Relaxed structures from a DFT study of interstitial In near the interface of amorphous Al2O3 on amorphous InGaZn4O7

They can include metastable forms and reference structures, such as a clean host or a free molecule. Learned potentials proposed many of the starting structures, and made any amorphous part.

A periodic cell (Al52Ga11In12O155Zn44, charge +3), relaxed in r2SCAN:
274
Lattice="11 0 0 0 11 0 0 0 25.5228" pbc="T T T"
O 2.25 0.329 0.034
Al 3.699 1.337 0.119
Zn 0.625 1.349 0.236
O 5.669 3.983 0.212
Zn 3.699 4.396 0.151
O 8.643 7.756 0.168
Al 10.734 4.618 0.357
Zn 2.295 6.963 0.378
Zn 5.155 8.637 0.364
Ga 6.706 0.496 0.512
Zn 10.577 7.922 0.479
O 7.066 9.725 0.566
In 7.626 5.797 0.684
O 3.27 8.835 0.777
Zn 8.682 2.292 1.425
O 6.066 7.193 1.393
O 3.042 5.616 1.468
O 10.474 1.553 1.836
O 4.045 1.881 1.754
O 6.945 1.347 2.125
O 7.838 3.962 2.08
O 10.885 4.509 2.149
O 0.917 7.619 2.063
In 7.79 8.446 2.123
In 5.794 3.185 2.317
Zn 4.534 6.529 2.385
Zn 1.395 5.713 2.592
O 8.725 6.59 2.553
Zn 2.416 8.904 2.636
Zn 10.759 10.897 2.819
O 9.581 9.354 2.964
O 1.719 10.683 3.042
Ga 3.096 0.954 3.08
Zn 0.367 2.8 3.162
O 4.938 4.874 3.319
Zn 10.531 7.678 3.514
O 3.839 7.9 3.616
In 8.983 4.824 3.655
O 6.992 9.554 3.667
Zn 6.374 0.579 3.831
O 2.194 2.442 3.802
O 4.459 10.96 3.809
O 5.506 2.478 4.416
Zn 5.277 8.975 4.449
O 1.975 5.466 4.452
In 3.461 3.865 4.629
Ga 8.693 9.992 4.621
O 10.234 3.37 4.714
O 10.317 0.156 4.8
Zn 5.769 5.778 4.837
O 0.987 8.379 4.802
O 9.985 6.325 5.04
Zn 2.657 7.286 5.068
Zn 1.086 10.338 5.203
O 7.591 5.026 5.284
O 7.694 0.407 5.364
O 6.383 7.403 5.584
Zn 4.39 0.614 5.66
In 0.395 4.848 5.759
Zn 9.443 1.586 5.875
Ga 8.155 6.864 5.937
O 8.956 8.639 5.855
O 2.522 0.329 6.124
O 4.666 4.671 6.075
In 6.474 3.265 6.171
O 5.005 9.764 6.225
In 10.825 7.98 6.552
O 1.84 3.623 6.681
O 3.291 7.692 6.833
Zn 1.536 1.7 6.922
Zn 6.661 10.748 6.892
O 5.464 1.447 7.094
O 8.205 2.46 7.126
Zn 5.398 8.123 7.239
Zn 2.971 9.63 7.266
O 0.878 9.55 7.351
O 10.74 1.528 7.547
O 0.543 6.198 7.464
O 8.67 6.825 7.774
Zn 4.641 5.098 7.953
O 6.199 3.996 8.222
Zn 2.338 6.83 8.224
O 6.76 9.529 8.385
Zn 4.197 1.193 8.546
Zn 9.68 2.87 8.48
Ga 1.93 3.845 8.536
Zn 0.081 10.855 8.493
O 5.548 6.728 8.554
Zn 6.914 2.258 8.711
Zn 7.24 5.599 8.805
O 2.571 2.159 8.941
Zn 10.171 5.744 8.922
O 3.846 10.299 8.899
O 3.077 5.149 9.119
In 8.314 8.417 9.214
O 8.744 4.439 9.287
O 0.353 4.035 9.431
O 9.55 10.096 9.571
O 2.15 7.785 9.839
O 5.658 1.312 9.945
O 8.542 1.976 10.044
Zn 5.629 10.152 9.97
O 1.158 0.005 10.166
O 10.202 7.133 10.348
Zn 5.469 7.249 10.407
O 7.443 7.005 10.488
Ga 8.49 0.261 10.633
In 2.805 9.607 10.615
In 2.104 1.714 10.993
Ga 8.335 3.647 10.964
Ga 0.894 7.267 11.026
Zn 3.401 5.089 11.106
O 4.677 8.816 11.226
O 7.196 10.136 11.163
Zn 10.832 10.061 11.202
O 6.542 3.786 11.341
Ga 5.331 2.379 11.384
Zn 0.293 4.338 11.388
O 3.657 3.183 11.594
O 3.34 0.254 11.846
O 9.488 4.818 11.835
O 4.787 6.131 11.94
Zn 8.808 6.806 11.874
O 1.606 5.761 11.954
O 0.536 2.546 12.145
O 0.914 8.783 12.071
O 9.552 0.133 12.18
Zn 6.245 5.189 12.702
Ga 10.053 1.691 13.008
O 8.435 2.621 13.014
Zn 4.656 7.87 12.979
Zn 7.608 9.724 12.971
O 5.494 1.522 13.121
O 8.894 8.292 13.368
Al 3.921 0.513 13.462
O 7.801 5.974 13.583
Zn 9.098 4.584 13.744
Zn 10.804 8.555 13.685
Al 1.947 6.098 13.765
Zn 4.117 3.279 13.936
O 2.969 7.538 13.921
Ga 6.96 2.269 14.121
O 6.236 8.422 14.069
O 2.957 1.713 14.203
Zn 1.328 2.762 14.167
O 6.058 3.973 14.274
O 2.587 4.511 14.252
O 0.332 6.739 14.258
O 10.956 1.238 14.484
O 4.072 10.012 14.459
O 10.601 3.942 14.563
Al 7.657 7.426 14.629
O 7.108 10.796 14.573
O 1.096 9.548 14.879
Al 2.736 8.874 15.055
Al 5.717 9.834 15.239
Al 0.23 10.927 15.551
O 7.786 1.964 15.772
Al 5.825 4.821 15.93
O 9.566 10.277 15.907
Al 8.068 0.244 15.983
O 4.288 5.728 16.028
Al 0.24 6.702 15.988
O 8.959 7.524 16.021
O 4.473 3.271 16.059
Al 2.92 4.428 16.145
O 6.748 6.508 16.059
O 1.465 3.207 16.297
Al 10.757 3.809 16.259
O 1.771 5.949 16.34
O 5.278 0.254 16.561
O 2.961 8.348 16.749
O 6.385 9.037 16.691
O 7.479 4.335 16.82
O 10.191 5.491 16.867
Al 8.281 5.928 16.923
Al 9.593 8.882 16.987
O 0.826 0.403 17.07
Al 4.803 1.887 17.069
O 0.184 8.056 17.237
O 9.851 2.835 17.343
Al 3.35 6.501 17.383
Al 1.57 1.875 17.471
Al 7.951 2.7 17.48
O 7.682 0.2 17.727
Al 6.308 7.593 17.768
O 3.264 1.615 17.939
O 3.118 4.676 17.982
Al 6.064 10.387 17.985
O 6.137 2.536 18.1
Al 1.765 8.705 18.109
O 7.752 6.645 18.484
O 4.913 6.684 18.461
O 9.256 9.517 18.59
In 0.049 6.092 18.845
O 2.151 7.053 18.768
O 1.089 2.824 18.901
O 2.432 10.137 18.879
O 5.965 8.928 19.048
Al 8.822 0.285 19.215
O 8.608 2.074 19.189
Al 10.201 2.938 19.233
Al 3.43 0.506 19.317
O 5.179 0.312 19.366
Al 2.557 3.856 19.373
O 9.586 4.641 19.363
Al 5.826 3.103 19.719
O 0.665 8.766 19.772
O 6.58 4.713 19.973
Al 8.266 5.625 20.031
Al 5.344 5.973 20.043
Al 9.957 8.782 19.98
O 10.589 0.342 20.135
O 3.995 3.027 20.114
O 1.344 5.091 20.161
O 9.622 7.072 20.221
Al 1.167 10.387 20.276
Al 2.524 6.748 20.474
Al 5.133 8.685 20.575
O 7.754 10.842 20.576
O 2.406 0.614 20.793
O 3.815 5.55 20.764
Al 6.143 0.43 20.957
O 10.696 2.866 21.033
O 3.419 8.279 20.975
O 5.987 2.164 21.197
O 5.993 7.21 21.15
Al 0.712 4.168 21.556
O 9.475 9.194 21.589
O 5.3 10.029 21.659
Al 10.847 1.268 21.806
Al 4.301 2.673 21.901
O 8.525 5.673 21.887
O 2.365 3.696 22.145
O 1.948 6.62 22.142
Al 9.147 7.384 22.095
Al 8.4 10.498 22.246
O 0.795 10.332 22.251
O 9.274 1.097 22.545
Al 2.394 0.388 22.599
Al 3.448 5.306 22.64
O 4.034 1.148 22.76
Al 3.085 8.068 22.793
O 4.831 4.085 22.878
O 10.862 4.848 22.946
O 6.859 0.371 22.974
O 7.74 7.963 22.985
O 1.152 1.655 23.095
Al 6.096 7.236 23.066
O 4.332 6.843 23.188
O 10.563 7.562 23.164
O 7.66 3.438 23.333
Al 8.999 4.695 23.299
Al 10.664 9.37 23.407
O 3.225 9.872 23.439
Al 5.11 10.588 23.401
Al 7.955 1.712 23.535
Al 0.887 6.377 23.65
Al 1.79 3.265 23.91
O 9.014 9.96 23.891
Al 6.166 4.236 24.029
O 2.378 5.105 24.14
O 6.705 5.89 24.14
O 5.815 8.887 24.06
O 2.01 7.872 24.218
Al 7.779 8.88 24.566
O 3.198 2.754 24.823
Al 2.183 9.584 25.044
O 5.093 0.388 25.102
O 9.142 4.765 25.095
O 0.369 9.562 25.068
O 0.524 3.206 25.194
O 8.025 1.525 25.259
O 0.389 6.181 25.398

A periodic cell (Al52Ga11In12O155Zn44, charge +3), relaxed in r2SCAN:
274
Lattice="11 0 0 0 11 0 0 0 25.5228" pbc="T T T"
Zn 3.624 4.393 0.032
Al 3.667 1.379 0.056
O 5.58 3.947 0.195
O 8.639 7.765 0.194
Zn 0.614 1.332 0.347
Al 10.743 4.607 0.408
Zn 10.586 7.892 0.437
Zn 5.154 8.654 0.428
Ga 6.682 0.514 0.54
Zn 2.289 7.065 0.489
O 7.058 9.745 0.61
In 7.638 5.832 0.702
O 3.274 8.909 0.824
Zn 8.644 2.328 1.447
O 3.04 5.594 1.408
O 6.071 7.201 1.444
O 3.965 1.918 1.705
O 10.43 1.568 1.887
O 6.896 1.388 2.144
O 7.789 4.002 2.085
O 0.935 7.607 2.077
O 10.883 4.504 2.19
In 7.793 8.458 2.152
In 5.728 3.208 2.3
Zn 4.513 6.51 2.373
Zn 1.418 5.69 2.596
O 8.757 6.608 2.575
Zn 2.403 8.938 2.677
Zn 10.73 10.899 2.844
O 9.569 9.358 2.998
O 1.69 10.718 3.002
Ga 3.075 0.976 3.058
Zn 0.345 2.795 3.212
O 4.898 4.879 3.336
Zn 10.522 7.668 3.501
O 3.828 7.894 3.61
In 8.959 4.831 3.67
O 6.978 9.573 3.683
Zn 6.351 0.59 3.838
O 2.176 2.447 3.813
O 4.432 10.971 3.781
O 5.446 2.486 4.425
Zn 5.263 8.974 4.441
O 1.964 5.469 4.462
Ga 8.674 10.007 4.645
O 10.201 3.379 4.74
In 3.441 3.855 4.666
O 10.301 0.169 4.822
Zn 5.748 5.787 4.84
O 0.98 8.398 4.791
O 9.968 6.338 5.06
Zn 2.646 7.288 5.064
Zn 1.059 10.352 5.228
O 7.568 5.032 5.29
O 7.676 0.432 5.368
Zn 4.373 0.632 5.637
O 6.372 7.413 5.58
In 0.378 4.856 5.767
Zn 9.428 1.601 5.892
Ga 8.141 6.875 5.944
O 8.936 8.656 5.881
O 2.51 0.337 6.116
O 4.657 4.684 6.087
In 6.45 3.27 6.178
O 4.997 9.779 6.209
In 10.815 7.99 6.541
O 1.829 3.622 6.67
O 3.284 7.706 6.825
Zn 6.641 10.766 6.897
Zn 1.528 1.692 6.954
O 5.445 1.457 7.085
O 8.189 2.474 7.136
Zn 5.392 8.144 7.237
Zn 2.97 9.643 7.244
O 0.863 9.56 7.35
O 0.532 6.213 7.461
O 10.723 1.525 7.562
O 8.651 6.831 7.779
Zn 4.634 5.109 7.96
O 6.184 4 8.237
Zn 2.324 6.842 8.208
O 6.758 9.547 8.389
Zn 4.191 1.198 8.545
Zn 9.674 2.875 8.495
Ga 1.922 3.848 8.527
O 5.543 6.74 8.544
Zn 0.062 10.851 8.511
Zn 6.918 2.264 8.713
Zn 7.232 5.611 8.795
O 2.545 2.149 8.912
Zn 10.152 5.755 8.914
O 3.857 10.297 8.873
O 3.059 5.163 9.099
In 8.318 8.437 9.213
O 8.726 4.447 9.285
O 0.337 4.046 9.408
O 9.543 10.115 9.611
O 2.147 7.783 9.833
O 5.657 1.334 9.936
Zn 5.638 10.173 9.981
O 8.533 1.993 10.065
O 1.162 10.997 10.172
O 10.19 7.154 10.326
Zn 5.472 7.245 10.398
O 7.439 7.031 10.489
In 2.818 9.601 10.579
Ga 8.494 0.285 10.682
In 2.102 1.713 10.989
Ga 8.305 3.67 10.966
Ga 0.874 7.288 11.011
Zn 3.391 5.114 11.078
O 4.691 8.814 11.21
Zn 10.841 10.092 11.243
O 7.188 10.169 11.197
Ga 5.292 2.423 11.351
O 6.516 3.818 11.372
Zn 0.262 4.345 11.362
O 3.617 3.208 11.508
O 3.422 0.261 11.741
O 9.463 4.855 11.815
O 1.586 5.767 11.929
O 4.779 6.131 11.938
Zn 8.794 6.837 11.876
O 0.507 2.548 12.106
O 0.916 8.783 12.081
O 9.572 0.171 12.219
Zn 6.206 5.19 12.755
Ga 10.032 1.75 13.041
O 8.39 2.649 12.999
Zn 4.731 7.88 12.962
Zn 7.593 9.664 12.981
O 5.46 1.586 13.106
Al 3.933 0.525 13.377
O 8.931 8.275 13.373
O 7.766 5.983 13.617
Zn 9.057 4.625 13.715
Al 1.959 6.123 13.707
Zn 10.832 8.581 13.722
O 3.009 7.542 13.867
O 2.859 1.703 13.989
Zn 4.095 3.24 14.047
Ga 6.918 2.287 14.095
Zn 1.325 2.826 14.079
O 6.279 8.394 14.104
O 2.559 4.553 14.292
O 0.41 6.769 14.3
O 10.564 3.888 14.421
O 6 3.99 14.385
O 4.126 10.047 14.385
O 7.095 10.79 14.549
O 10.892 1.344 14.568
Al 7.763 7.406 14.733
O 1.164 9.67 14.833
Al 2.776 8.925 14.932
Al 5.739 9.816 15.24
Al 0.267 0.006 15.582
O 7.687 1.913 15.725
Al 5.987 5.005 15.944
O 9.608 10.321 15.935
Al 8.069 0.197 15.962
Al 0.08 6.774 16.007
O 9.222 7.56 15.992
O 4.138 3.05 16.061
Al 10.595 3.573 16.098
O 4.301 5.577 16.142
O 6.787 6.604 16.085
Al 2.891 4.383 16.169
O 1.358 3.26 16.342
O 1.758 5.974 16.493
O 5.196 0.206 16.642
O 3.155 8.385 16.594
O 6.573 9.114 16.682
O 10.25 5.315 16.757
O 7.417 4.297 16.875
Al 9.717 8.931 17.03
O 0.826 0.538 17.095
Al 4.665 1.839 17.163
O 0.345 8.214 17.157
O 9.625 2.749 17.276
Al 7.789 2.561 17.416
Al 3.498 6.595 17.397
Al 8.556 5.495 17.505
Al 1.507 2.005 17.632
O 7.723 0.251 17.744
Al 6.439 7.586 17.695
Al 1.927 8.725 17.874
Al 6.088 10.383 18.001
O 3.172 1.637 18.146
O 6.066 2.5 18.089
O 2.966 4.584 18.234
In 0.905 5.186 18.273
O 5.056 6.612 18.373
O 7.765 6.7 18.515
O 2.399 7.224 18.709
O 9.438 9.566 18.666
O 0.711 3.08 18.833
O 2.303 10.095 18.882
O 5.9 8.902 19
O 9.266 4.744 19.062
Al 9.92 3.073 19.187
Al 8.869 0.285 19.255
O 8.407 2.109 19.267
O 5.191 0.27 19.426
Al 3.416 0.387 19.355
Al 6.208 3.011 19.775
Al 3.135 4.121 19.936
O 6.672 4.724 20.044
Al 5.424 5.985 19.994
Al 9.966 8.698 20.094
O 10.655 0.449 20.207
O 4.404 2.984 20.24
O 0.766 5.768 20.197
Al 8.265 5.751 20.165
O 0.709 8.613 20.16
O 9.248 7.208 20.446
Al 1.938 7.256 20.432
Al 1.169 10.336 20.437
Al 5.092 8.653 20.562
O 7.84 10.751 20.608
O 3.865 5.579 20.655
O 2.468 0.542 20.822
Al 6.22 0.303 20.977
O 10.413 3.133 20.983
O 3.361 8.391 20.997
O 6.007 7.208 21.14
O 6.328 2.048 21.277
Al 0.528 4.454 21.361
O 2.234 3.946 21.515
Al 10.766 1.541 21.71
O 9.653 9.291 21.729
O 5.377 9.94 21.7
Al 4.722 2.567 21.953
O 8.591 5.594 22.021
O 1.978 6.7 22.146
Al 9.139 7.357 22.219
Al 8.486 10.504 22.319
O 0.955 10.286 22.384
Al 3.426 5.368 22.461
Al 2.429 0.434 22.615
O 9.292 1.161 22.58
O 4.139 1.123 22.74
Al 3.118 8.09 22.802
O 1.175 1.832 22.862
O 4.833 4.081 22.858
O 10.94 4.748 23.024
O 7.737 8.012 23.014
O 6.91 0.29 23.051
O 4.349 6.831 23.13
Al 6.098 7.259 23.085
O 10.582 7.521 23.253
O 7.636 3.431 23.424
Al 9.065 4.6 23.372
Al 10.701 9.37 23.408
Al 5.142 10.53 23.438
O 3.309 9.876 23.488
Al 7.937 1.699 23.575
Al 0.954 6.368 23.674
Al 1.624 3.305 23.867
O 2.36 5.007 23.928
O 9.057 9.98 23.979
Al 6.145 4.279 24.06
O 5.818 8.862 24.129
O 6.671 5.928 24.202
O 2.086 7.844 24.265
Al 7.784 8.916 24.607
O 3.096 2.746 24.705
Al 2.205 9.592 25.029
O 5.085 0.415 25.113
O 0.399 9.513 25.101
O 0.472 3.164 25.231
O 9.158 4.765 25.152
O 8.027 1.517 25.3
O 2.211 0.369 25.436
O 0.464 6.13 25.423

A periodic cell (Al52Ga11In12O155Zn44, charge +3), relaxed in r2SCAN:
274
Lattice="11 0 0 0 11 0 0 0 25.5228" pbc="T T T"
Al 3.649 1.402 0.069
Zn 3.602 4.42 0.066
Zn 0.592 1.393 0.245
O 5.565 3.955 0.206
O 8.591 7.767 0.206
Al 10.713 4.617 0.367
Zn 2.254 7.039 0.441
Zn 10.541 7.923 0.438
Zn 5.119 8.671 0.433
Ga 6.668 0.52 0.539
O 7.01 9.746 0.624
In 7.597 5.829 0.698
O 3.238 8.901 0.817
Zn 8.646 2.331 1.443
O 3.015 5.622 1.434
O 6.049 7.209 1.449
O 3.965 1.926 1.723
O 10.443 1.579 1.85
O 6.899 1.388 2.147
O 7.782 4.003 2.086
O 0.913 7.616 2.077
O 10.868 4.497 2.161
In 7.771 8.46 2.155
In 5.728 3.204 2.295
Zn 4.498 6.517 2.378
Zn 1.383 5.703 2.587
O 8.747 6.62 2.601
Zn 2.39 8.918 2.66
Zn 10.729 10.909 2.801
O 9.565 9.369 2.981
O 1.691 10.701 3.042
Ga 3.077 0.965 3.06
Zn 0.357 2.793 3.177
O 4.901 4.878 3.331
Zn 10.503 7.67 3.49
O 3.83 7.904 3.615
In 8.968 4.824 3.654
O 6.983 9.573 3.7
Zn 6.365 0.587 3.838
O 2.175 2.434 3.826
O 4.442 10.968 3.787
O 5.457 2.478 4.429
Zn 5.26 8.982 4.439
O 1.967 5.462 4.452
Ga 8.695 10.006 4.638
O 10.213 3.369 4.723
In 3.451 3.851 4.651
O 10.322 0.163 4.804
Zn 5.77 5.775 4.826
O 0.982 8.383 4.79
O 9.975 6.329 5.07
Zn 2.649 7.28 5.053
Zn 1.097 10.346 5.163
O 7.585 5.012 5.289
O 7.701 0.433 5.37
Zn 4.396 0.625 5.643
O 6.392 7.394 5.582
In 0.387 4.841 5.749
Zn 9.449 1.591 5.875
Ga 8.163 6.865 5.932
O 8.95 8.654 5.881
O 2.531 0.305 6.115
O 4.679 4.667 6.078
In 6.478 3.258 6.168
O 5.031 9.774 6.221
In 10.832 7.983 6.535
O 1.837 3.603 6.655
O 3.321 7.696 6.807
Zn 1.542 1.672 6.915
Zn 6.677 10.744 6.894
O 5.486 1.447 7.085
O 8.225 2.468 7.144
Zn 5.406 8.125 7.224
Zn 2.978 9.629 7.259
O 0.892 9.522 7.376
O 0.56 6.188 7.456
O 10.75 1.49 7.552
O 8.684 6.813 7.776
Zn 4.686 5.114 7.936
O 6.226 3.99 8.243
Zn 2.358 6.825 8.18
O 6.801 9.552 8.415
Zn 4.236 1.18 8.54
Zn 9.721 2.843 8.486
Ga 1.965 3.828 8.502
O 5.601 6.736 8.548
Zn 0.09 10.825 8.509
Zn 6.953 2.238 8.697
Zn 7.281 5.588 8.779
O 2.586 2.128 8.882
Zn 10.208 5.734 8.892
O 3.873 10.294 8.887
O 3.105 5.145 9.064
In 8.335 8.396 9.214
O 8.791 4.438 9.283
O 0.394 3.978 9.426
O 9.575 10.06 9.626
O 2.173 7.795 9.784
O 5.71 1.315 9.932
Zn 5.679 10.165 9.993
O 8.614 1.968 10.088
O 1.16 10.993 10.188
O 10.237 7.049 10.369
Zn 5.54 7.222 10.408
O 7.506 6.992 10.523
In 2.838 9.589 10.591
Ga 8.536 0.251 10.678
In 2.138 1.703 10.937
Ga 8.379 3.662 10.934
Zn 3.528 5.059 11.014
Ga 0.942 7.233 10.973
O 4.724 8.799 11.18
Zn 10.873 9.988 11.232
O 7.209 10.199 11.255
Ga 5.375 2.386 11.371
O 6.616 3.767 11.407
Zn 0.324 4.317 11.355
O 3.684 3.16 11.476
O 3.391 0.254 11.782
O 1.724 5.699 11.815
O 9.537 4.723 11.914
Zn 8.869 6.779 11.934
O 4.864 6.096 11.955
O 0.962 8.705 12.065
O 9.624 0.089 12.229
O 0.589 2.522 12.223
Zn 6.31 5.164 12.781
Zn 4.797 7.901 12.932
Zn 7.711 9.73 13.039
O 5.533 1.526 13.091
Ga 10.117 1.615 13.062
O 8.503 2.547 13.185
Al 3.975 0.53 13.386
O 8.991 8.272 13.401
O 7.887 5.956 13.648
Al 2.122 6.114 13.554
Zn 9.052 4.412 13.806
O 3.059 7.57 13.776
Zn 10.914 8.485 13.77
Zn 1.528 2.894 13.992
O 3.033 1.744 14.129
Zn 4.229 3.267 14.093
O 0.471 6.587 14.079
O 6.313 8.473 14.056
Ga 6.974 2.136 14.194
O 2.653 4.558 14.24
O 6.096 3.928 14.356
O 4.128 10.047 14.37
O 1.232 9.767 14.64
O 7.076 10.884 14.605
O 10.886 1.325 14.691
Al 7.685 7.452 14.688
O 10.657 3.996 14.808
Al 2.776 8.912 14.882
Al 5.694 9.858 15.241
Al 0.126 5.61 15.467
Al 0.275 10.741 15.794
O 7.804 1.967 15.883
O 9.514 10.393 15.923
Al 10.843 2.561 16.006
Al 5.834 4.854 16.001
O 6.702 6.51 16.028
Al 8 0.237 16.087
O 4.222 5.696 16.102
O 8.729 7.794 16.141
O 4.469 3.277 16.182
O 1.608 3.102 16.259
Al 2.924 4.396 16.258
O 1.589 5.733 16.437
O 3.084 8.356 16.536
O 5.274 0.302 16.591
O 6.158 9.018 16.709
O 10.014 5.803 16.798
O 7.417 4.405 16.893
O 0.558 0.962 17.031
Al 8.253 6.03 16.98
Al 9.644 8.983 17.027
O 0.39 9.088 16.965
Al 4.832 1.898 17.196
O 9.824 3.034 17.32
Al 7.972 2.818 17.497
Al 3.411 6.529 17.473
Al 1.688 2.086 17.705
O 7.652 0 17.801
Al 6.29 7.614 17.805
Al 1.896 8.804 17.787
Al 5.995 10.339 18.01
O 3.298 1.592 18.076
O 6.192 2.531 18.171
O 2.991 4.713 18.161
In 0.45 5.249 18.227
O 4.939 6.646 18.461
O 7.678 6.688 18.522
O 2.202 7.265 18.616
O 9.398 9.48 18.716
O 2.267 10.163 18.823
O 0.974 3.122 18.942
O 8.635 1.977 19.105
O 5.896 8.909 19.097
Al 8.845 0.19 19.249
Al 10.107 2.965 19.255
O 5.159 0.277 19.405
Al 3.409 0.396 19.367
O 9.563 4.67 19.353
Al 5.928 3.139 19.778
Al 2.786 4.275 19.89
O 6.591 4.76 20.033
O 1.15 5.468 20.148
Al 8.3 5.704 20.056
Al 5.32 5.997 20.076
Al 9.987 8.667 20.128
O 10.658 0.342 20.209
O 4.143 3.112 20.214
O 0.725 8.563 20.212
O 9.335 7.132 20.431
Al 2.01 7.202 20.409
Al 1.165 10.294 20.409
Al 5.067 8.686 20.627
O 7.787 10.809 20.631
O 3.706 5.647 20.687
O 2.452 0.507 20.833
Al 6.173 0.381 20.971
O 10.558 2.932 21.042
O 3.327 8.414 20.993
O 6.126 2.129 21.216
O 5.911 7.222 21.206
Al 0.489 4.366 21.416
O 9.558 9.264 21.728
O 5.314 10.018 21.707
Al 10.816 1.343 21.797
O 2.204 3.902 21.837
Al 4.512 2.639 21.931
O 8.45 5.615 22.004
O 1.895 6.741 22.16
Al 9.061 7.345 22.198
Al 8.412 10.507 22.318
O 0.849 10.334 22.379
Al 3.349 5.401 22.53
Al 2.401 0.413 22.635
O 9.274 1.124 22.606
O 4.069 1.165 22.764
Al 3.037 8.117 22.813
O 4.773 4.134 22.855
O 6.855 0.362 23.031
O 1.177 1.749 22.976
O 10.821 4.849 22.977
O 7.672 8.007 23.025
Al 6.033 7.263 23.11
O 4.27 6.874 23.179
O 10.487 7.548 23.275
O 7.587 3.43 23.415
Al 8.973 4.648 23.352
Al 10.618 9.38 23.422
Al 5.104 10.585 23.441
O 3.242 9.903 23.49
Al 7.931 1.711 23.586
Al 0.86 6.402 23.669
Al 1.69 3.331 23.79
O 2.311 5.095 24.03
O 8.975 9.985 23.985
Al 6.095 4.274 24.051
O 5.77 8.899 24.129
O 6.608 5.929 24.218
O 1.992 7.9 24.268
Al 7.725 8.907 24.612
O 3.107 2.782 24.723
O 5.065 0.439 25.121
O 0.472 3.216 25.147
O 9.109 4.767 25.142
O 0.332 9.57 25.112
Al 2.146 9.618 25.056
O 8.018 1.52 25.308
O 0.388 6.171 25.428
O 2.202 0.381 25.508
